We ran r2SCAN+rVV10 on originally adsorbate-free Si(100) with buckled dimer rows in p(2×2) order, with 3.4 N nm⁻² added by adsorption (surface unit cell of 1.18 nm²) (remark: a rebuilt layer, which a real surface needn't reach; this method missed its lab check on level shifts) and found that its vacuum level offset between the modified and unmodified surfaces (modified minus unmodified), referenced to the bulk-like region of the slab is -0.16 eV.

When an O atom (bonded to 3 In and 1 Zn; 2.85 Å from the defect) at interstitial H (charge -1; as H on metal; nearest metals In at 1.9 Å, In at 1.9 Å, In at 3.1 Å, In at 3.3 Å and Zn at 3.4 Å) in amorphous InZnO_x (In/Zn = 5/1) is calculated with LAK on r2SCAN geometries (remark: such values missed their lab check; a learned potential made the glass; usually not the lowest form at this charge), the ¹⁷O quadrupole coupling C_Q (eQV_zz/h) is -1.65 MHz.

We ran HSE06 (relaxed in HSE06) on H_i defect in amorphous Ga-Sn oxide, cation ratio Ga:Sn = 1:1 (remark: a learned potential made the glass; not checked against measurements; the RPA puts such levels lower in energy) and found that its σ[ε(+1/-1)] over sites (q = -1: hydride only) is 0.23 eV.

When a pair made of B at the C position and S at the C position in 4H-SiC (space group P6$_3$mc) (most stable geometry for each charge state) is calculated with HSE (remark: its two charges lie on unlike sites or axes; not checked against measurements), the donor level (1+/0) above E$_v$ is 2.86 eV, the pressure derivative of the (+1/0) level position above the valence-band maximum is 5 meV/GPa and the rate of change with pressure of E$_C$ − E$_T$ for the (+1/0) level is -2 meV/GPa.

We ran LAK on r2SCAN geometries on a Ga atom (bonded to 4 O; 3.95 Å from the defect) at an O vacancy holding one H (charge +1; as H on metal; the missing O was bonded to 2 Ga and 1 Zn; nearest metals Ga at 1.7 Å, Zn at 2.2 Å, Ga at 2.2 Å, Zn at 2.8 Å and Ga at 3.2 Å) in a-InGaZnO (In:Ga:Zn = 2:3:1) (remark: such values missed their lab check; a learned potential made the glass; includes a lasting rearrangement of the glass) and found that its ⁷¹Ga quadrupolar coupling constant C_Q is 13.3 MHz.

We ran rev-vdW-DF2//r2SCAN+rVV10 on the reaction H2S(g) → S(surface) + H2(g) on S-covered Rh(100) at a coverage of 10.5 S atoms/nm², starting from the clean surface (surface unit cell of 1.15 nm²) (remark: r2SCAN+rVV10 missed its lab check; a rebuilt layer, which a real surface needn't reach; r2SCAN+rVV10's magnetism here may be an artefact) and found that its average reaction energy from zero to this coverage is -1.88 eV.

When a regular Si-Ge bond near the interface of SiO2 on Ge(001) (0.2 Å into the amorphous SiO2 from interface 2, total charge +1, reaction: Si-H-Ge → Si-Ge + H on a nearby anion) is calculated with r²SCAN (remark: one path at one site in one model; an end point may not be fully relaxed; more than one step, with one saddle converged; not checked against measurements), the forward reaction barrier is 1.08 eV.

When the gas-phase reaction CH2CCHNCH2 → CH2CCH + CH2N is calculated with r2SCAN+rVV10//PBE0-D3(BJ) (remark: not checked against measurements), the heat of reaction, ΔH, at 298 K is 249.1 kJ/mol.

When the reactant complex of the gas-phase reaction Ti(N(CH3)2)4 + SiH3NHSiH3 → Ti(N(SiH3)2)(N(CH3)2)3 + HN(CH3)2 (singlet; second reactant: a molecular model of an imide bridge; surface modeled: silicon nitride) is calculated with ωB97X-D3(BJ), the d(Ti–N) for the bond broken by the reaction is 1.93 angstrom, the Mayer bond order (MBO) of the Ti–N bond cleaved during the reaction is 0.81, the d(H–N) for the bond broken by the reaction is 1.02 angstrom, the Mayer bond order (MBO) of the H–N bond cleaved during the reaction is 0.85, the r(Ti–N) for the bond made in the reaction is 3.85 angstrom and the Mayer bond order (MBO) of the Ti–N bond created during the reaction is 0.00.

When an intact Al-O bond near the interface of amorphous Al$_2$O$_3$ on single-layer MoS$_2$ (2.1 Å into the amorphous Al2O3 from interface 1, total charge 0, reaction: Al-O + H2 → Al-H + H-O) is calculated with HISS (remark: one path at one site in one model; may include a change elsewhere in the stack; the end differs between HSE06 and r2SCAN; not checked against measurements), the backward barrier is 1.46 eV and the reaction energy is 0.26 eV.

When an O atom (bonded to 2 Ga and 1 Zn; 2.67 Å from the defect) at an O vacancy holding one H (charge +1; as H on metal; the missing O was bonded to 2 Ga and 1 Zn; nearest metals Ga at 2.1 Å, Zn at 2.4 Å, Ga at 2.5 Å, Ga at 2.6 Å and Zn at 3.2 Å) in amorphous GaZnO_x (Ga/Zn = 2/1) is calculated with r²SCAN (remark: not checked against measurements; a learned potential made the glass; without the cell's charged background, about 0.2 eV higher per unit of positive charge; with the core hole its sign may differ), the O 1s binding energy shift in the initial-state approximation, relative to the O mean in the pristine film is 0.10 eV and the initial-state contribution to the O 1s binding energy shift, referenced to the same atom with no defect present is 0.51 eV.

We ran optB88-vdW//rev-vdW-DF2 on Ni(CH$_2$CHCH$_2$)$_2$* → Ni(CH$_2$CHCH$_2$)* + CH$_2$CHCH$_2$* on the Ni/Si-terminated NiSi(111) surface with 7.8 preadsorbed Ni atoms/nm² (1.16 nm² surface supercell) (remark: the same calculation in rev-vdW-DF2 missed its lab check on clean surfaces' barriers; the barrier may be far too high, as the path may not begin at the reactant's lowest pose) and found that its apparent activation energy relative to the gas-phase reactant is -3.39 eV.

We ran r2SCAN+rVV10 on rescaled r2SCAN geometries on Ar hopping between interstitial positions in Ni$_2$Al$_3$ (space group P-3m1) (remark: not checked against measurements; reaching this path from the most stable site may cost more) and found that its E$_m$ in the (001) plane (w/o ZPE) is 1.16 eV and its diffusion barrier in the (001) plane with r2SCAN zero-point correction is 1.15 eV.

When F_i at the 90° Ga-core Shockley partial in GaSb (space group F-43m) (Burgers vector 1/6⟨112⟩, line along ⟨110⟩, glide plane (111), core structure: glide set, with the double-period reconstruction, one defect per 17.3 Å of line) is calculated with dielectric-dependent r2SCAN hybrid on r2SCAN geometries (remark: the same calculation in r2SCAN missed its lab check in Si; depends on the cell, as carriers may sit on the other dislocation; an electronic state is unsure), the defect–dislocation binding energy at midgap E$_F$, q = 0 at the core and q = -1 in the bulk, positive for attraction is 1.11 eV.

We ran PBE0-D4//rev-vdW-DF2 on solid Mo(C5H8N2)(CO)5 (C5H8N2 has SMILES Cn1[c-][n+](C)cc1) (molecular crystal, space group Cc, 4 formula units per primitive cell, hypothetical packing copied from the Cr analogue) (remark: the same calculation in rev-vdW-DF2 missed its lab check on differences between like compounds) and found that its electronic sublimation energy (no vibrational corrections) is 104.0 kJ/mol, its heat of sublimation at 298 K is 98.6 kJ/mol and its D4 term of the sublimation energy excluding zero-point and thermal effects is 103.0 kJ/mol.

When gaseous Te(vinyl)Cl (name: chloro(vinyl)tellurium) is calculated with binary-encounter-Bethe (BEB) theory on G0W0 levels//ωB97X-D3(BJ) (remark: not checked against measurements), the total electron-impact ionization cross section at 10 eV is 0.575 Å², the total electron-impact ionization cross section at 12 eV is 1.37 Å², the total electron-impact ionization cross section at 15 eV is 3.44 Å², the total electron-impact ionization cross section at 20 eV is 6.74 Å², the total electron-impact ionization cross section at 30 eV is 11.0 Å² and the total electron-impact ionization cross section at 50 eV is 13.9 Å².

When a pair made of Be at the Ga position and a Ga vacancy in wurtzite GaN (most stable geometry for each charge state) is calculated with HSE (remark: the pair may not be bound; not checked against measurements), the algebraically smallest eigenvalue of P$_{ij}$, the elastic dipole tensor, in the -3 charge state with E$_F$ at the valence-band edge (positive if the crystal expands) is -5.5 eV, the intermediate principal value of the force dipole tensor (elastic dipole, positive for dilation of the crystal) in the -3 charge state, E$_F$ at the valence band top is -3.4 eV and the largest elastic dipole eigenvalue at charge -3, Fermi energy at the valence-band maximum (positive if the lattice expands) is 1.0 eV.

When the band of the O-H stretch of weakly hydrogen-bonded OH bonded to Si (2 modes per cell) at the reacting site before the step O-MoCl4* + BEt3 → O-MoEtCl3* + BEt2Cl (earlier: MoCl5 binds at O-H and loses Cl as HCl) on Q³ α-cristobalite SiO$_2$(101) surface (4.9 SiOH nm⁻²) (1.6 nm² supercell) is calculated with rev-vdW-DF2, the mean bond length ⟨r⟩ of the stretching bonds is 0.980 angstrom.

We ran transition-state theory on PBEsol on an isolated Ta atom adsorbed at the B-type ledge of Pt(111) (triangular microfacet geometry) (remark: the same calculation in r2SCAN+rVV10 missed its lab check on barriers; the adatom is metastable, as it's lower once it enters or rearranges the surface; the prefactor is assumed, and may be tenfold off) and found that its exchange rate per path for step descent at 25 °C is 1.2e+11 s⁻¹.

We ran r2SCAN with HSE06 band edges on Be at the C position in Si$_2$CN$_4$ (space group Aea2) (using elemental reference phases for the atomic chemical potentials) (remark: not converged with the cell's size; not checked against measurements) and found that its defect formation energy at mid-gap is 2.06 eV and its thermodynamically stable charge state at E$_F$ = E$_{VBM}$ + E$_g$/2 is -1 e.

When CH$_2$(ads) on PF$_3$-precovered Ir(111) with a PF$_3$ areal density of 2.9 × 10^14 cm⁻² (1.03 nm² surface supercell) is calculated with rev-vdW-DF2 (remark: this method missed its lab check on clean surfaces; an adsorbed state may be short-lived), the formation energy relative to CH$_4$(g) and H$_2$(g) is 0.63 eV and the change in adsorption energy relative to the clean surface (positive = weaker binding) is -0.02 eV.

When P at the Mg position in MgZn$_3$Se$_4$ (space group P-43m) (ordered alloy) is calculated with r2SCAN with HSE06 band edges (remark: such peaks were too low in GaN), the E$_{em}$ (radiative h⁺ capture, initial charge 0) is 0.79 eV.

We ran TASK on r2SCAN geometries on GaP (F-43m) with C on 3.12% of the Ga sites (7.7×10²⁰ cm⁻³) (periodic array of neutral dopants, at the undoped r2SCAN lattice, no spin-orbit coupling) (remark: not checked against measurements) and found that its L-valley offset from the conduction band edge in the undoped material is 0.232 eV and its E$_c$(Γ) − E$_{CBM}$ in the undoped host is 0.797 eV.

When a pair made of Sc at the Zr position and an O vacancy in m-ZrO$_2$ (charge -1, on the O site with 4 Zr at 2.15 to 2.27 Å, atom: Sc with 6 O at 2.05 to 2.30 Å, part of the defect) is calculated with PBEsol ΔSCF on r2SCAN geometries (remark: such values missed their lab check, which had only other elements), the ΔE$_B$(Sc 2p) relative to Sc_Zr (q = -1) is -0.70 eV.